GaIrLaN [P4/nmm, No. 129] by PET-OMAD-S (machine-learned potential) -> elastic modulus C44 35.02 GPa, Voigt-Reuss-Hill Poisson ratio ν_VRH 0.342, longitudinal wave velocity of the polycrystalline aggregate 4.373 km s⁻¹, aggregate shear-wave velocity VS 2.142 km s⁻¹, θD from elastic constants 277.4 K
Al₄Ru₅W [P4/mmm, No. 123] by SevenNet-l3i5 (machine-learned potential) -> elastic modulus C44 62.87 GPa, Voigt-Reuss-Hill Poisson ratio ν_VRH 0.337, longitudinal wave velocity of the polycrystalline aggregate 5.203 km s⁻¹, aggregate shear-wave velocity VS 2.579 km s⁻¹, θD from elastic constants 357.5 K
HfAgSn [P63mc] by MACE-MPA-0 (machine-learned potential) -> elastic modulus C44 60.84 GPa, Voigt-Reuss-Hill Poisson ratio ν_VRH 0.302, longitudinal wave velocity of the polycrystalline aggregate 3.807 km s⁻¹, aggregate shear-wave velocity VS 2.027 km s⁻¹, θD from elastic constants 245.1 K
SnCa₂S₃ [P3̄m1, No. 164] by MACE-MPA-0 (machine-learned potential) -> elastic modulus C44 42.02 GPa, Voigt-Reuss-Hill Poisson ratio ν_VRH 0.256, longitudinal wave velocity of the polycrystalline aggregate 5.494 km s⁻¹, aggregate shear-wave velocity VS 3.148 km s⁻¹, θD from elastic constants 359.3 K
In₂CuPS₂ [I4̄m2, No. 119] by PET-OMat-S (machine-learned potential) -> elastic modulus C44 36.33 GPa, Voigt-Reuss-Hill Poisson ratio ν_VRH 0.313, longitudinal wave velocity of the polycrystalline aggregate 4.598 km s⁻¹, aggregate shear-wave velocity VS 2.401 km s⁻¹, θD from elastic constants 280.2 K
AlGaAsSb [R3m, No. 160] by PBEsol -> elastic modulus C44 29.85 GPa, Voigt-Reuss-Hill Poisson ratio ν_VRH 0.268, theoretical Vickers hardness (Hv, empirical model) 4.946 GPa, longitudinal wave velocity of the polycrystalline aggregate 4.676 km s⁻¹, aggregate shear-wave velocity VS 2.633 km s⁻¹, θD from elastic constants 295.2 K
SnPdSc [P6₃mc, No. 186] by PBEsol -> elastic modulus C44 43.54 GPa, direction-averaged Drude plasma frequency 4.262 eV, basal-plane Drude plasma energy ħω_p 3.366 eV, ħω_p,c 5.643 eV, product of resistivity and electron mean free path, averaged over directions 12.85 10⁻¹⁶ Ω m², in-plane ρλ product 22.18 10⁻¹⁶ Ω m²
VBaAsO₆ [P312, No. 149] by PET-OMAD-S (machine-learned potential) -> elastic modulus C44 32.39 GPa, Voigt-Reuss-Hill Poisson ratio ν_VRH 0.327, longitudinal wave velocity of the polycrystalline aggregate 5.625 km s⁻¹, aggregate shear-wave velocity VS 2.851 km s⁻¹, θD from elastic constants 396.7 K
Ru₂LaSiAs [I4mm, No. 107] by PET-OMAD-S (machine-learned potential) -> elastic modulus C44 75.19 GPa, Voigt-Reuss-Hill Poisson ratio ν_VRH 0.266, longitudinal wave velocity of the polycrystalline aggregate 5.215 km s⁻¹, aggregate shear-wave velocity VS 2.943 km s⁻¹, θD from elastic constants 373.5 K
In₂GeS [R3̄m, No. 166] by PET-MAD-S 1.6 (machine-learned potential) -> elastic modulus C44 23.26 GPa, Voigt-Reuss-Hill Poisson ratio ν_VRH 0.342, longitudinal wave velocity of the polycrystalline aggregate 3.787 km s⁻¹, aggregate shear-wave velocity VS 1.857 km s⁻¹, θD from elastic constants 220.0 K
In₃HfSc₂ [P4/mmm, No. 123] by PET-OMAD-S (machine-learned potential) -> elastic modulus C44 60.44 GPa, Voigt-Reuss-Hill Poisson ratio ν_VRH 0.273, longitudinal wave velocity of the polycrystalline aggregate 4.114 km s⁻¹, aggregate shear-wave velocity VS 2.300 km s⁻¹, θD from elastic constants 275.1 K
BeCdGe₂Bi₄ [I4̄, No. 82] by PET-OMat-S (machine-learned potential) -> elastic modulus C44 21.11 GPa, Voigt-Reuss-Hill Poisson ratio ν_VRH 0.322, longitudinal wave velocity of the polycrystalline aggregate 2.902 km s⁻¹, aggregate shear-wave velocity VS 1.486 km s⁻¹, θD from elastic constants 155.0 K
ZnHg₂MgS₄ [P3m1, No. 156] by PET-OMAD-S (machine-learned potential) -> elastic modulus C44 15.03 GPa, Voigt-Reuss-Hill Poisson ratio ν_VRH 0.370, longitudinal wave velocity of the polycrystalline aggregate 3.875 km s⁻¹, aggregate shear-wave velocity VS 1.758 km s⁻¹, θD from elastic constants 207.4 K
PbAuSb [F4̄3m, No. 216] by PBEsol -> elastic modulus C44 8.32 GPa, Voigt-Reuss-Hill Poisson ratio ν_VRH 0.408, longitudinal wave velocity of the polycrystalline aggregate 2.897 km s⁻¹, aggregate shear-wave velocity VS 1.142 km s⁻¹, θD from elastic constants 129.1 K
ordered Ti₀.₅Zr₀.₅B₂ [P6/mmm, No. 191] by PET-OMAD-S (machine-learned potential) -> elastic modulus C44 229.0 GPa, Voigt-Reuss-Hill Poisson ratio ν_VRH 0.125, longitudinal wave velocity of the polycrystalline aggregate 9.770 km s⁻¹, aggregate shear-wave velocity VS 6.398 km s⁻¹, θD from elastic constants 995.2 K
Al₂RhPt [I4/mmm, No. 139] by PET-OMat-S (machine-learned potential) -> elastic modulus C44 86.70 GPa, Voigt-Reuss-Hill Poisson ratio ν_VRH 0.316, longitudinal wave velocity of the polycrystalline aggregate 5.324 km s⁻¹, aggregate shear-wave velocity VS 2.761 km s⁻¹, θD from elastic constants 380.9 K
InHf₄MgC₂ [P6̄m2, No. 187] by SevenNet-0 (machine-learned potential) -> elastic modulus C44 27.15 GPa, Voigt-Reuss-Hill Poisson ratio ν_VRH 0.336, longitudinal wave velocity of the polycrystalline aggregate 3.970 km s⁻¹, aggregate shear-wave velocity VS 1.975 km s⁻¹, θD from elastic constants 250.5 K
RbBaHgSb [F-43m] by vdW-DF3-opt2 -> elastic modulus C44 18.28 GPa, Voigt-Reuss-Hill Poisson ratio ν_VRH 0.241, longitudinal wave velocity of the polycrystalline aggregate 2.698 km s⁻¹, aggregate shear-wave velocity VS 1.576 km s⁻¹, θD from elastic constants 156.8 K
ZnLiRbSe₂ [I4̄m2, No. 119] by SevenNet-0 (machine-learned potential) -> elastic modulus C44 6.67 GPa, Voigt-Reuss-Hill Poisson ratio ν_VRH 0.291, longitudinal wave velocity of the polycrystalline aggregate 2.906 km s⁻¹, aggregate shear-wave velocity VS 1.578 km s⁻¹, θD from elastic constants 178.1 K
CsGeF₃ [R3c, No. 161] by SevenNet-0 (machine-learned potential) -> elastic modulus C44 6.76 GPa, Voigt-Reuss-Hill Poisson ratio ν_VRH 0.289, longitudinal wave velocity of the polycrystalline aggregate 2.326 km s⁻¹, aggregate shear-wave velocity VS 1.267 km s⁻¹, θD from elastic constants 147.8 K
ScTiAu2 [P4/mmm] by PET-OMat-S (machine-learned potential) -> elastic modulus C44 46.98 GPa, Voigt-Reuss-Hill Poisson ratio ν_VRH 0.394, longitudinal wave velocity of the polycrystalline aggregate 3.761 km s⁻¹, aggregate shear-wave velocity VS 1.576 km s⁻¹, θD from elastic constants 200.3 K
W₃Ge₄ [I4/mmm, No. 139] by PBEsol -> elastic modulus C44 184.6 GPa, Voigt-Reuss-Hill Poisson ratio ν_VRH 0.207, longitudinal wave velocity of the polycrystalline aggregate 5.546 km s⁻¹, aggregate shear-wave velocity VS 3.370 km s⁻¹, θD from elastic constants 449.9 K
CsRbTe [P4/nmm] by PET-MAD-S 1.6 (machine-learned potential) -> elastic modulus C44 5.71 GPa, Voigt-Reuss-Hill Poisson ratio ν_VRH 0.273, longitudinal wave velocity of the polycrystalline aggregate 2.404 km s⁻¹, aggregate shear-wave velocity VS 1.344 km s⁻¹, θD from elastic constants 116.7 K
Cd₃HgSeTe₃ [P3m1, No. 156] by PET-OMat-S (machine-learned potential) -> elastic modulus C44 11.78 GPa, Voigt-Reuss-Hill Poisson ratio ν_VRH 0.329, longitudinal wave velocity of the polycrystalline aggregate 3.006 km s⁻¹, aggregate shear-wave velocity VS 1.516 km s⁻¹, θD from elastic constants 155.0 K
PtMgAs [F4̄3m, No. 216] by HSE03+SOC -> elastic modulus C44 29.84 GPa, Voigt-Reuss-Hill Poisson ratio ν_VRH 0.388, longitudinal wave velocity of the polycrystalline aggregate 4.067 km s⁻¹, aggregate shear-wave velocity VS 1.740 km s⁻¹, θD from elastic constants 221.4 K
ordered In₀.₂Ga₀.₈As [R3m, No. 160] by PBEsol -> elastic modulus C44 33.57 GPa, Voigt-Reuss-Hill Poisson ratio ν_VRH 0.256, theoretical Vickers hardness (Hv, empirical model) 5.712 GPa, longitudinal wave velocity of the polycrystalline aggregate 4.635 km s⁻¹, aggregate shear-wave velocity VS 2.654 km s⁻¹, θD from elastic constants 305.4 K
ordered PbS₀.₈Te₀.₂ [R3̄m, No. 166] by PET-OMat-S (machine-learned potential) -> elastic modulus C44 38.65 GPa, Voigt-Reuss-Hill Poisson ratio ν_VRH 0.273, longitudinal wave velocity of the polycrystalline aggregate 3.281 km s⁻¹, aggregate shear-wave velocity VS 1.833 km s⁻¹, θD from elastic constants 198.6 K
In3Al4As7 [R3m] by PET-OMAD-S (machine-learned potential) -> elastic modulus C44 25.05 GPa, Voigt-Reuss-Hill Poisson ratio ν_VRH 0.293, theoretical Vickers hardness (Hv, empirical model) 4.396 GPa, longitudinal wave velocity of the polycrystalline aggregate 4.638 km s⁻¹, aggregate shear-wave velocity VS 2.511 km s⁻¹, θD from elastic constants 285.0 K
AuZrMgLi [F4̄3m, No. 216] by PBEsol -> elastic modulus C44 81.09 GPa, Voigt-Reuss-Hill Poisson ratio ν_VRH 0.243, longitudinal wave velocity of the polycrystalline aggregate 4.763 km s⁻¹, aggregate shear-wave velocity VS 2.777 km s⁻¹, θD from elastic constants 353.5 K
Mo₂LaSi₂C [P4/mmm, No. 123] by PET-OMAD-S (machine-learned potential) -> elastic modulus C44 79.53 GPa, Voigt-Reuss-Hill Poisson ratio ν_VRH 0.263, longitudinal wave velocity of the polycrystalline aggregate 6.368 km s⁻¹, aggregate shear-wave velocity VS 3.614 km s⁻¹, θD from elastic constants 474.7 K
AlPdHfLi [F4̄3m, No. 216] by vdW-DF-cx -> elastic modulus C44 104.7 GPa, Voigt-Reuss-Hill Poisson ratio ν_VRH 0.259, longitudinal wave velocity of the polycrystalline aggregate 5.095 km s⁻¹, aggregate shear-wave velocity VS 2.906 km s⁻¹, θD from elastic constants 384.6 K
AlGa₂NAs₂ [I4̄m2, No. 119] by SOGGA11 -> elastic modulus C44 45.15 GPa, Voigt-Reuss-Hill Poisson ratio ν_VRH 0.317, theoretical Vickers hardness (Hv, empirical model) 6.068 GPa, longitudinal wave velocity of the polycrystalline aggregate 5.492 km s⁻¹, aggregate shear-wave velocity VS 2.841 km s⁻¹, θD from elastic constants 358.9 K